According to PET-OMat-S (machine-learned potential), Ru_Ti in γ-titanium aluminide (space group P4/mmm) (1 in 16) has an energy of substitution of 0.1 eV. At the rVV10 level, Si_Ti in 1T-titanium disulfide (1 in 9) shows a density of electronic states g(E) within roughly 0.4 eV on either side of the Fermi level of 0.221 states/eV per atom. At the r²SCAN level, S substituting for Se in In2GaTe2Se (space group C2) (1 in 5) shows an energy of substitution of 0.1 eV. According to PET-OMAD-S (machine-learned potential), monoclinic Bi2Ge2Se5 (space group Cm) has a cell volume per atom of 26 Å3/atom. According to HSE06, PdAu3In (space group Cmcm) has a density of electronic states g(E) within roughly 0.2 eV on either side of the Fermi level of 0.260 states/eV per atom. According to HSE03, tetragonal AsCsK2O4 (space group I-42m) has a calculated Eg (direct) of 4.981 eV and a hole eff. mass (directional harmonic avg.) of 3.593 m_0. At the rev-vdW-DF2 level, tetragonal CoCuNi (space group P4/nmm) shows a density of electronic states g(E) within roughly 0.2 eV on either side of the Fermi level of 0.898 states/eV per atom, a spin polarization ratio near the Fermi energy of -61.75 % and a maximum spin magnetic moment on a single atom of 1.578 μB. According to HSE06, the (100) face of tetragonal CaIn2Ni2 (space group I4/mmm) (4.3 Å film) has a work function φ of 3.4 eV.